First-principles data

G0W0@ωB97X-D3(BJ)//ωB97X-D3(BJ) gives gaseous CuFCl (name: chlorofluorocopper) (remark: not checked against measurements) a binding energy of occupied level 1 (counted from the highest, with levels of like energy grouped) of 11.9 eV, a binding energy of occupied level 2 (counted from the highest, with levels of like energy grouped) of 13.3 eV, a binding energy of occupied level 3 (counted from the highest, with levels of like energy grouped) of 13.4 eV, a binding energy of occupied level 4 (counted from the highest, with levels of like energy grouped) of 14.0 eV, a binding energy of occupied level 5 (counted from the highest, with levels of like energy grouped) of 14.6 eV and a binding energy of occupied level 6 (counted from the highest, with levels of like energy grouped) of 15.3 eV.
G0W0@ωB97X-D3(BJ)//ωB97X-D3(BJ) gives gaseous Ta(SH) (name: (sulfanyl)tantalum) (remark: not checked against measurements; a ground state's spin is unsure) a binding energy of occupied level 1 (counted from the highest, with levels of like energy grouped) of 6.9 eV, a binding energy of occupied level 2 (counted from the highest, with levels of like energy grouped) of 7.6 eV, a binding energy of occupied level 3 (counted from the highest, with levels of like energy grouped) of 7.6 eV, a binding energy of occupied level 4 (counted from the highest, with levels of like energy grouped) of 7.7 eV, a binding energy of occupied level 5 (counted from the highest, with levels of like energy grouped) of 10.2 eV and a binding energy of occupied level 6 (counted from the highest, with levels of like energy grouped) of 11.3 eV.
G0W0@ωB97X-D3(BJ)//ωB97X-D3(BJ) gives gaseous NiCpH (name: (cyclopentadienyl)hydridonickel) (remark: not checked against measurements) a binding energy of occupied level 1 (counted from the highest, with levels of like energy grouped) of 8.5 eV, a binding energy of occupied level 2 (counted from the highest, with levels of like energy grouped) of 8.7 eV, a binding energy of occupied level 3 (counted from the highest, with levels of like energy grouped) of 9.3 eV, a binding energy of occupied level 4 (counted from the highest, with levels of like energy grouped) of 9.5 eV, a binding energy of occupied level 5 (counted from the highest, with levels of like energy grouped) of 9.8 eV and a binding energy of occupied level 6 (counted from the highest, with levels of like energy grouped) of 10.0 eV.
G0W0@ωB97X-D3(BJ)//ωB97X-D3(BJ) gives gaseous NbCl4(NEtMe) (name: tetrachloro(ethylmethylamido)niobium) (remark: not checked against measurements) a binding energy of occupied level 1 (counted from the highest, with levels of like energy grouped) of 10.0 eV, a binding energy of occupied level 2 (counted from the highest, with levels of like energy grouped) of 10.5 eV, a binding energy of occupied level 3 (counted from the highest, with levels of like energy grouped) of 11.0 eV, a binding energy of occupied level 4 (counted from the highest, with levels of like energy grouped) of 11.9 eV, a binding energy of occupied level 5 (counted from the highest, with levels of like energy grouped) of 11.9 eV and a binding energy of occupied level 6 (counted from the highest, with levels of like energy grouped) of 12.9 eV.
G0W0@ωB97X-D3(BJ)//ωB97X-D3(BJ) predicts that gaseous Si(nPr)(OMe)2 (name: dimethoxo(propyl)silicon) (remark: not checked against measurements) has a binding energy of occupied level 1 (counted from the highest, with levels of like energy grouped) of 7.5 eV, a binding energy of occupied level 2 (counted from the highest, with levels of like energy grouped) of 10.6 eV, a binding energy of occupied level 3 (counted from the highest, with levels of like energy grouped) of 10.9 eV, a binding energy of occupied level 4 (counted from the highest, with levels of like energy grouped) of 11.3 eV, a binding energy of occupied level 5 (counted from the highest, with levels of like energy grouped) of 11.6 eV and a binding energy of occupied level 6 (counted from the highest, with levels of like energy grouped) of 11.8 eV.
G0W0@ωB97X-D3(BJ)//ωB97X-D3(BJ) gives gaseous Sn(OMe) (name: methoxotin) (remark: not checked against measurements) a binding energy of occupied level 1 (counted from the highest, with levels of like energy grouped) of 6.8 eV, a binding energy of occupied level 2 (counted from the highest, with levels of like energy grouped) of 10.1 eV, a binding energy of occupied level 3 (counted from the highest, with levels of like energy grouped) of 10.3 eV, a binding energy of occupied level 4 (counted from the highest, with levels of like energy grouped) of 12.1 eV, a binding energy of occupied level 5 (counted from the highest, with levels of like energy grouped) of 12.7 eV and a binding energy of occupied level 6 (counted from the highest, with levels of like energy grouped) of 14.9 eV.
G0W0@ωB97X-D3(BJ)//ωB97X-D3(BJ) predicts that gaseous Ni(CO)(PH3) (name: carbonyl(phosphine)nickel) (remark: not checked against measurements) has a binding energy of occupied level 1 (counted from the highest, with levels of like energy grouped) of 6.7 eV, a binding energy of occupied level 2 (counted from the highest, with levels of like energy grouped) of 6.8 eV, a binding energy of occupied level 3 (counted from the highest, with levels of like energy grouped) of 7.3 eV, a binding energy of occupied level 4 (counted from the highest, with levels of like energy grouped) of 11.9 eV, a binding energy of occupied level 5 (counted from the highest, with levels of like energy grouped) of 14.6 eV and a binding energy of occupied level 6 (counted from the highest, with levels of like energy grouped) of 14.8 eV.
G0W0@ωB97X-D3(BJ)//ωB97X-D3(BJ) predicts that gaseous CH2=NH (name: methanimine) has a binding energy of occupied level 1 (counted from the highest, with levels of like energy grouped) of 10.9 eV, a binding energy of occupied level 2 (counted from the highest, with levels of like energy grouped) of 12.5 eV, a binding energy of occupied level 3 (counted from the highest, with levels of like energy grouped) of 15.5 eV and a binding energy of occupied level 4 (counted from the highest, with levels of like energy grouped) of 17.5 eV.
G0W0@ωB97X-D3(BJ)//ωB97X-D3(BJ) predicts that gaseous [NbCl5]2 (name: niobium pentachloride dimer) (remark: not checked against measurements) has a binding energy of occupied level 1 (counted from the highest, with levels of like energy grouped) of 11.2 eV, a binding energy of occupied level 2 (counted from the highest, with levels of like energy grouped) of 11.5 eV, a binding energy of occupied level 3 (counted from the highest, with levels of like energy grouped) of 11.9 eV, a binding energy of occupied level 4 (counted from the highest, with levels of like energy grouped) of 12.3 eV, a binding energy of occupied level 5 (counted from the highest, with levels of like energy grouped) of 12.5 eV and a binding energy of occupied level 6 (counted from the highest, with levels of like energy grouped) of 12.6 eV.
G0W0@ωB97X-D3(BJ)//ωB97X-D3(BJ) gives gaseous MoCl4(OtBu) (name: (tert-butoxo)tetrachloromolybdenum) (remark: not checked against measurements) a binding energy of occupied level 1 (counted from the highest, with levels of like energy grouped) of 9.0 eV, a binding energy of occupied level 2 (counted from the highest, with levels of like energy grouped) of 10.1 eV, a binding energy of occupied level 3 (counted from the highest, with levels of like energy grouped) of 10.3 eV, a binding energy of occupied level 4 (counted from the highest, with levels of like energy grouped) of 10.9 eV, a binding energy of occupied level 5 (counted from the highest, with levels of like energy grouped) of 11.1 eV and a binding energy of occupied level 6 (counted from the highest, with levels of like energy grouped) of 11.2 eV.
G0W0@ωB97X-D3(BJ)//ωB97X-D3(BJ) gives gaseous AlMe(hfac) (name: (hexafluoroacetylacetonato)(methyl)aluminium) (remark: not checked against measurements) a binding energy of occupied level 1 (counted from the highest, with levels of like energy grouped) of 7.6 eV, a binding energy of occupied level 2 (counted from the highest, with levels of like energy grouped) of 10.4 eV, a binding energy of occupied level 3 (counted from the highest, with levels of like energy grouped) of 11.0 eV, a binding energy of occupied level 4 (counted from the highest, with levels of like energy grouped) of 12.1 eV, a binding energy of occupied level 5 (counted from the highest, with levels of like energy grouped) of 12.6 eV and a binding energy of occupied level 6 (counted from the highest, with levels of like energy grouped) of 13.4 eV.
G0W0@ωB97X-D3(BJ)//ωB97X-D3(BJ) predicts that gaseous InH(NEt2) (name: (diethylamido)hydridoindium) (remark: not checked against measurements) has a binding energy of occupied level 1 (counted from the highest, with levels of like energy grouped) of 7.5 eV, a binding energy of occupied level 2 (counted from the highest, with levels of like energy grouped) of 7.9 eV, a binding energy of occupied level 3 (counted from the highest, with levels of like energy grouped) of 10.1 eV, a binding energy of occupied level 4 (counted from the highest, with levels of like energy grouped) of 10.7 eV, a binding energy of occupied level 5 (counted from the highest, with levels of like energy grouped) of 12.0 eV and a binding energy of occupied level 6 (counted from the highest, with levels of like energy grouped) of 12.3 eV.